## hexagonal BaHfZn4 [P6/mmm, hexagonal]
r2SCAN results
Im ε_inter at ħω = 3 eV: 10
Im ε_inter at ħω = 5 eV: 6.2

## rhombohedral TiN [R3m, rhombohedral]
r2SCAN results
Im ε_inter at ħω = 0.5 eV: 11
Im ε_inter at ħω = 0.75 eV: 31
Im ε_inter at ħω = 1 eV: 57
Im ε_inter at ħω = 1.25 eV: 41
Im ε_inter at ħω = 1.5 eV: 38
Im ε_inter at ħω = 2 eV: 17

## tetragonal HfTi2Ga [P4/mmm, tetragonal]
r2SCAN results
Im ε_inter at ħω = 0.5 eV: 83
Im ε_inter at ħω = 0.75 eV: 51
Im ε_inter at ħω = 1 eV: 47
Im ε_inter at ħω = 1.25 eV: 35
Im ε_inter at ħω = 1.5 eV: 26
Im ε_inter at ħω = 2 eV: 23

## tetragonal Ti5PdZn2 [I4/mmm, tetragonal]
r2SCAN results
Im ε_inter at ħω = 3 eV: 18
Im ε_inter at ħω = 5 eV: 6.6

## tetragonal Nb5Mn4Fe [P4/mmm, tetragonal]
r2SCAN results
Im ε_inter at ħω = 0.5 eV: 41
Im ε_inter at ħω = 0.75 eV: 26
Im ε_inter at ħω = 1 eV: 25
Im ε_inter at ħω = 1.25 eV: 33
Im ε_inter at ħω = 1.5 eV: 36
Im ε_inter at ħω = 2 eV: 44

## rhombohedral Pd4Cu2Ag [R-3m, rhombohedral]
r2SCAN results
Im ε_inter at ħω = 0.5 eV: 48
Im ε_inter at ħω = 0.75 eV: 35
Im ε_inter at ħω = 1 eV: 30
Im ε_inter at ħω = 1.25 eV: 25
Im ε_inter at ħω = 1.5 eV: 22
Im ε_inter at ħω = 2 eV: 17

## tetragonal La2Pd4GaAs3 [P-4m2, tetragonal]
r2SCAN results
Im ε_inter at ħω = 0.5 eV: 55
Im ε_inter at ħω = 0.75 eV: 35
Im ε_inter at ħω = 1 eV: 24
Im ε_inter at ħω = 1.25 eV: 15
Im ε_inter at ħω = 1.5 eV: 14
Im ε_inter at ħω = 2 eV: 11

## V4AuC3 [P63/mmc]
r2SCAN results
Im ε_inter at ħω = 3 eV: 14
Im ε_inter at ħω = 5 eV: 10

## hexagonal In5Ga5Sn [P-6m2, hexagonal]
r2SCAN results
Im ε_inter at ħω = 0.5 eV: 215
Im ε_inter at ħω = 0.75 eV: 140
Im ε_inter at ħω = 1 eV: 106
Im ε_inter at ħω = 1.25 eV: 67
Im ε_inter at ħω = 1.5 eV: 46
Im ε_inter at ħω = 2 eV: 23

## cubic LiScPtIn [F-43m, cubic]
r2SCAN results
Im ε_inter at ħω = 3 eV: 14
Im ε_inter at ħω = 5 eV: 10

## Y2Pd2Si3 [Cmcm]
r2SCAN results
Im ε_inter at ħω = 0.5 eV: 42
Im ε_inter at ħω = 0.75 eV: 22
Im ε_inter at ħω = 1 eV: 23
Im ε_inter at ħω = 1.25 eV: 23
Im ε_inter at ħω = 1.5 eV: 21
Im ε_inter at ħω = 2 eV: 19

## YAu3Zn2 [P63/mmc]
r2SCAN results
Im ε_inter at ħω = 0.5 eV: 65
Im ε_inter at ħω = 0.75 eV: 63
Im ε_inter at ħω = 1 eV: 39
Im ε_inter at ħω = 1.25 eV: 30
Im ε_inter at ħω = 1.5 eV: 25
Im ε_inter at ħω = 2 eV: 16